Task: estimate the r2SCAN result for beta-tritin tetranitride.
Answer: energy relative to the P31c structure -4.52 meV/atom

Task: estimate the PET-OMat-S (machine-learned potential) result for divanadium pentoxide (space group No. 12) (on the lattice of Ta2O5).
Answer: lowest optical phonon at the zone centre (negative if imaginary) -151.0 cm⁻¹

Task: estimate the PBE result for lanthanum oxytelluride (space group No. 139).
Answer: theoretical band gap 2.04 eV

Q: What does PBEsol give for ZnSnPSb (space group No. 24)?
A: The formation energy is -0.06 eV/atom.

Q: What does PBE give for Sn2Si4C5Ge (space group No. 6) (-1% uniaxial strain along [100])?
A: The longest distance from C to its first shell of neighbours is 2.209 Å and the mean transverse strain is 0.181 %.

Q: What does GW (G₀W₀@PBE) give for hafnium(IV) silicate (space group No. 65)?
A: The theoretical band gap is 3.67 eV.
Experiment gives HfSiO4 (amorphous) a band gap of 6.0 eV.

Q: What does MACE-MPA-0 (machine-learned potential) give for an atomically thin sheet of InGaSSe (+2.4% uniaxial strain in its plane, at right angles to a shortest lattice vector)?
A: The energy relative to the unstrained cell is 2.998 meV/atom and the uniaxial stress, positive in tension is 1.212 N/m.

Task: estimate the PBEsol result for Rb2SeCl3I3 (space group R3m) (at 4 GPa).
Answer: hole mass (harmonic mean over directions) 0.688 m_e